Calculated properties

crystal & symmetry & case & functional & remark & result \\
\hline
Pb3S4Sn & Pm & neutral S vacancy (site 3 of 4), 32-atom simulation cell & HSE06 & - & calculated energy gap between occupied and unoccupied states 0.153 eV \\
AgGa8Mg2 & P4/mmm & - & HSE03 & - & density of states N(E) averaged over approximately E_F ± 0.4 eV 0.327 states/eV per atom \\
AlLiTe2 & I-42d & (110)-oriented surface, 15.7 Å thin film & HISS & doubtful: it includes the strain energy of another functional's geometry & surface energy 0.40 J m-2 \\
Fe3Sn7 & Im-3m & neutral Sn on the Fe site, 40-site supercell, μ_Fe at the Fe-rich limit & r2SCAN+rVV10 & - & E_form -0.33 eV \\
AuBaS3Sc & P2_1/m & (010)-oriented surface, 7.8 Å thin film & MACE-MPA-0 (machine-learned potential) & - & surface energy 0.32 J m-2 \\
ScFe4Ga & F-43m & Cu substituting for Fe, 1 in 16 & HSE06 & doubtful: it includes the strain energy of another functional's geometry & substitutional energy 0.14 eV \\
ThFe2Ge2 & I4/mmm & (101) surface, 7.5 Å film & r2SCAN & doubtful: the cells may differ in a second way, such as a distortion that only some of them made, so their differences needn't come from the stated change & vacuum work function 4.57 eV \\
C5Ge2Si5 & P3m1 & - & rMS-RPBEl & - & density of states N(E) averaged over approximately E_F ± 0.4 eV 0.102 states/eV per atom \\
AlIn2N3 & P-3m1 & (11-20)-oriented surface, 9.4 Å thin film & r2SCAN+D3(BJ)-ATM & - & surface energy 2.00 J m-2 \\
BrNaO2S & P2_1/m & (010)-oriented surface, 11.0 Å thin film & LDA & - & electron affinity 4.96 eV \\
ordered In0.5Ga0.5P0.75As0.25 & Cm & substitutional Pb on the In site (next to 4 P), 1 in every 8 substituted & r2SCAN & doubtful: the moment doesn't fit the electron count, so bands are partly filled on this k-mesh & net magnetic moment of the simulation cell (spin only) 0.703 μ_B; maximum atom-resolved spin moment 0.131 μ_B \\
BGa2Ti2Y2 & C2/m & - & HSE06 & - & volume per atom 20.0 Å^3/atom \\
InIr & C2/m & (100)-oriented surface, 6.5 Å thin film & r2SCAN & doubtful: the cells may differ in a second way, such as a distortion that only some of them made, so their differences needn't come from the stated change & surface energy 1.00 J m-2 \\
ReSTe & P-1 & - & TASK & - & CBM effective mass 0.83 m_e \\
GaBAs2 & P3m1 & Si substituting for As (site 3 of 6), 1 in 24 & BEEF-vdW & doubtful & calculated largest gap near E_F 0.237 eV \\
Bi3InTe6 & Cm & - & rVV10 & - & calculated energy gap between occupied and unoccupied states 0.143 eV \\